Computed values

When SbGaSe2Te [R3m] is calculated with PBE+D4, the formation energy is -0.29 eV per atom.
We ran rev-vdW-DF2 on NbWMoReS8 [Pmm2] and found that its formation energy is -0.93 eV per atom.
We ran DFT-LDA on monoclinic Cu3Ni2 [C2/m, no. 12] (remark: doubtful: it includes the strain energy of another functional's geometry) and found that its formation energy is 0.02 eV per atom.
When cubic Pb3SnS4 [Pm-3m, no. 221] is calculated with r²SCAN, the formation energy is -0.59 eV per atom.
When monoclinic AlInS3 [Cm, no. 8] is calculated with PET-OMAD-S (machine-learned potential), the formation energy is -0.79 eV per atom.
When triclinic Ti2Br3Cl5 [P1, no. 1] is calculated with PBE+D3(BJ), the formation energy is -1.56 eV per atom.
When MnCo2Pd3Ni6 [Pm] is calculated with PET-OMat-S (machine-learned potential), the formation energy is -0.01 eV per atom.
We ran rev-vdW-DF2 on HfSSe [Cm] and found that its formation energy is -1.54 eV per atom.
When triclinic TiNa8SiO8 [P1, no. 1] is calculated with GGA-PBEsol, the formation energy is -2.11 eV per atom.
When trigonal Al2NP [P3m1, no. 156] is calculated with DFT-LDA (remark: doubtful: it includes the strain energy of another functional's geometry), the formation energy is -0.84 eV per atom.
When Hf2Ga [I4/mcm] is calculated with PET-OMat-S (machine-learned potential), the formation energy is -0.39 eV per atom.
We ran r2SCAN+rVV10 on orthorhombic In2Au3Ag3 [Pmm2, no. 25] (remark: doubtful: it includes the strain energy of another functional's geometry) and found that its formation energy is -0.02 eV per atom.
We ran PET-OMat-S+D3(BJ) (machine-learned potential) on orthorhombic Sn2S3Se [Pmn2_1, no. 31] and found that its formation energy is -0.50 eV per atom.
When monoclinic Sn2Cu2AgAuPd2 [Pm, no. 6] is calculated with revPBE+SOC (remark: doubtful: it includes the strain energy of another functional's geometry), the formation energy is -0.17 eV per atom.
We ran PET-OMat-S (machine-learned potential) on trigonal Cs3Sb2I9 [P-3m1, no. 164] and found that its formation energy is -1.04 eV per atom.
We ran GGA-PBE on orthorhombic ZnPtCa2 [Amm2, no. 38] and found that its formation energy is -0.63 eV per atom.
We ran SevenNet-l3i5 (machine-learned potential) on cubic RuReTa2 [Fm-3m, no. 225] and found that its formation energy is -0.37 eV per atom.
When monoclinic Ni2GeSi [P2_1/m, no. 11] is calculated with PW91 (remark: doubtful: it includes the strain energy of another functional's geometry), the formation energy is -0.39 eV per atom.
When Te4TiGeO12 [P-1] is calculated with SevenNet-0 (machine-learned potential), the formation energy is -1.51 eV per atom.
We ran GGA-PBEsol on triclinic ZrHf3O8 [P1, no. 1] and found that its formation energy is -3.54 eV per atom.
We ran GGA-PBEsol on Cd4Hg2SeSTe4 [C2] and found that its formation energy is -0.32 eV per atom.
Measurements on TaC (face-centred cubic, Fm-3m) find a formation enthalpy of -144.8 kJ/mol. We ran GGA-PBEsol on hexagonal TaC [P6_3mc, no. 186] (remark: doubtful: it includes the strain energy of another functional's geometry) and found that its formation energy is -0.08 eV per atom.
We ran GGA-PBEsol on rhombohedral InGaO3 [R32, no. 155] and found that its formation energy is -1.73 eV per atom.
When monoclinic Al3NiPtCo [C2/m, no. 12] is calculated with GGA-PBE, the formation energy is -0.70 eV per atom.
When a sheet of Hf2ZrSe6 [C2/m] (1 layer) is calculated with DFT-LDA (remark: doubtful: it includes the strain energy of another functional's geometry), the formation energy is -1.26 eV per atom.
In experiments on Cu2O (Pn-3m), the formation enthalpy is -166.7 kJ/mol (cubic, 298 K). When cubic Cu2O [Pn-3m, no. 224] is calculated with GGA-PBEsol (remark: doubtful: it includes the strain energy of another functional's geometry), the formation energy is -0.34 eV per atom.
When CuPt-ordered AlGaAs2 is calculated with MS2 (remark: doubtful: it includes the strain energy of another functional's geometry), the formation energy is -0.47 eV per atom.
We ran r²SCAN on monoclinic ZrW2NbSi4 [Pm, no. 6] and found that its formation energy is -0.34 eV per atom.
We ran GGA-PBE on orthorhombic ZrHfBa2SO5 [Imma, no. 74] and found that its formation energy is -3.00 eV per atom.
We ran MACE-MPA-0 (machine-learned potential) on orthorhombic BiSrO2I [Cmcm, no. 63] and found that its formation energy is -2.01 eV per atom.
We ran r2SCAN+D3(BJ) on a two-dimensional (2D) nanosheet of trigonal VS2 [P-3m1, no. 164] (layer count 1) and found that its formation energy is -0.98 eV per atom.
We ran PBE+D3(BJ) on orthorhombic VInSe4 [Pmn2_1, no. 31] and found that its formation energy is -0.41 eV per atom.